With DFT (LDA), we obtain for AlN (wurtzite), Be content 12.5% and Sn content 12.5% of cation sites (stress-free, one quasi-random Al36Be6Sn6N48 cell) a static dielectric constant in the c-plane, strain-clamped of 9.37 and a clamped static relative permittivity along the c axis of 11.07.

Calculations on wurtzite GaN with Be on 16.7% of the cation sites and Zr on 16.7% of the cation sites (stress-free, one quasi-random Ga32Be8Zr8N48 cell) with r²SCAN+rVV10 (remark: not checked against measurements) yield a static dielectric constant in the c-plane, strain-clamped of 11.60 and a clamped static relative permittivity along the c axis of 16.25.

With r²SCAN+rVV10, we obtain for wurtzite-structure Al0.75Sc0.25N with 6.25% cation-site occupancy by silicon and 2.08% charge-compensating metal-site vacancies ((0001) film at -2% biaxial strain, one quasi-random Al32Sc12Si3N48 cell) (remark: not checked against measurements) a static dielectric constant in the c-plane, strain-clamped of 9.08 and a clamped static relative permittivity along the c axis of 11.52.

With DFT-PBEsol, we obtain for GaN (wurtzite), Ca content 8.33% and Hf content 8.33% of cation sites (stress-free, one quasi-random Ga40Ca4Hf4N48 cell) (remark: not checked against measurements) a static dielectric constant in the c-plane, strain-clamped of 10.93 and a clamped static relative permittivity along the c axis of 13.05.

With DFT-r2SCAN, we obtain for La-substituted wurtzite Al0.75Sc0.25N (8.33% cation-site substitution) ((0001) film at +2% biaxial strain, one quasi-random Al32Sc12La4N48 cell) (remark: not checked against measurements) a static dielectric constant in the c-plane, strain-clamped of 11.16 and a clamped static relative permittivity along the c axis of 16.04.

With DFT (LDA), we obtain for Ga-substituted wurtzite Al0.67Sc0.33N (16.7% cation-site substitution) ((0001) film at +2% biaxial strain, one quasi-random Al24Sc16Ga8N48 cell) (remark: not checked against measurements) a static dielectric constant in the c-plane, strain-clamped of 10.43 and a clamped static relative permittivity along the c axis of 16.13.

With r²SCAN+rVV10, we obtain for In-substituted wurtzite AlN (33.3% cation-site substitution) ((0001) film at -3% biaxial strain, one quasi-random Al32In16N48 cell) (remark: not checked against measurements) a static dielectric constant in the c-plane, strain-clamped of 8.61 and a clamped static relative permittivity along the c axis of 9.90.

With DFT-HSE06, we obtain for wurtzite AlN doped with B (8.33% of all cation sites), with the dopants filling adjacent c-planes in sequence (stress-free, Al44B4N48 cell) a static dielectric constant in the c-plane, strain-clamped of 8.26 and a clamped static relative permittivity along the c axis of 9.36.